Compound; Space group; Case; Method; Result
phi-Mn3Al10; -; -; HSE06; "density of states within about 0.4 eV of the Fermi level 0.348 states/eV per atom; spin polarisation near the Fermi level -1.17 %; largest spin moment on one atom 3.462 μB"
HfPo; P63/mmc; -; MS-PBEl; density of states within about 0.4 eV of the Fermi level 0.428 states/eV per atom
VW4CN4; P3m1; neutral W vacancy (site 4 of 4), 40-atom cell; SG4; density of states within about 0.4 eV of the Fermi level 0.346 states/eV per atom
rhombohedral Sc2CS; R-3m; -; PBEsol; density of states within about 0.4 eV of the Fermi level 0.096 states/eV per atom
rhombohedral W-Mo compound W4Mo3; R3m; -; r2SCAN-L; density of states within about 0.4 eV of the Fermi level 0.535 states/eV per atom
bcc tantalum metal; -; -; PBEsol; density of states within about 0.4 eV of the Fermi level 1.308 states/eV per atom
tetragonal Zr-Ti-Mn compound ZrTi3Mn2; P4/mmm; manganese-site vanadium, on 1 of 8 sublattice sites; r2SCAN; "density of states within about 0.4 eV of the Fermi level 0.996 states/eV per atom; spin polarisation near the Fermi level -28.85 %; net spin moment of the cell 5.247 μB; largest spin moment on one atom 2.866 μB"
tetragonal Ti-Rh-Co compound Ti2RhCo5; I4/mmm; -; PBEsol; density of states within about 0.4 eV of the Fermi level 1.363 states/eV per atom
monoclinic scandium iridium rhodium boride (Sc2Ir3Rh3B4); P2/m; -; LDA; density of states within about 0.4 eV of the Fermi level 0.436 states/eV per atom
hexagonal W-Co-Ni-Al compound W6Co3NiAl6; P-6; -; HSE06; density of states within about 0.4 eV of the Fermi level 0.523 states/eV per atom
tetragonal Nb-Rh-Al compound NbRh2Al3; P4/mmm; -; HSE06; density of states within about 0.4 eV of the Fermi level 0.278 states/eV per atom
Zr3Ti2Ir3; P63/mcm; neutral Ti-on-Ir antisite, 32-atom cell; r2SCAN; density of states within about 0.4 eV of the Fermi level 0.990 states/eV per atom
rhombohedral scandium indium carbide (Sc3InC); R-3m; carbon-site phosphorus, on 1 of 7 sublattice sites; WC; density of states within about 0.4 eV of the Fermi level 0.333 states/eV per atom
MgSc4Ag5; P4/mmm; neutral Ag vacancy (site 2 of 3), 40-atom cell; PBEsol; density of states within about 0.4 eV of the Fermi level 0.920 states/eV per atom
hexagonal indium(I) selenide (In2Se); P6_3/mmc; -; rMS-RPBEl; density of states within about 0.4 eV of the Fermi level 0.295 states/eV per atom
AuNiBi; F-43m; neutral Au-on-Bi antisite, 24-atom cell; PBEsol; density of states within about 0.4 eV of the Fermi level 0.614 states/eV per atom
β-W-type Nb3In; -; indium-site zirconium, on 1 of 8 sublattice sites; optB88-vdW; density of states within about 0.4 eV of the Fermi level 1.202 states/eV per atom
D019 WIr3; P6_3/mmc; tungsten-site palladium, on 1 of 6 sublattice sites; HSE06; density of states within about 0.4 eV of the Fermi level 0.508 states/eV per atom
rhombohedral tantalum niobium titanium carbide (Ta2Nb2TiC5); R3m; neutral carbon monovacancy (next to 3 Nb and 3 Ti), 40-atom simulation cell; SOGGA; density of states within about 0.4 eV of the Fermi level 0.346 states/eV per atom
La4Te2SeS; P2/m; -; SOGGA; density of states within about 0.4 eV of the Fermi level 0.501 states/eV per atom
hexagonal Zr4InGeN2; P-6m2; -; r2SCAN+D3(BJ); density of states within about 0.4 eV of the Fermi level 0.412 states/eV per atom
Hf6Al2N; Fm-3m; neutral N vacancy, 36-atom cell; HSE06; density of states within about 0.4 eV of the Fermi level 0.605 states/eV per atom
tetragonal palladium bismuth selenide (Pd5BiSe); P4/mmm; -; HSE06; density of states within about 0.4 eV of the Fermi level 0.457 states/eV per atom
monoclinic Sc6PTe3Se2; C2/m; neutral tellurium antisite on the selenium site, 36-atom simulation cell; r2SCAN+SOC; density of states within about 0.4 eV of the Fermi level 0.449 states/eV per atom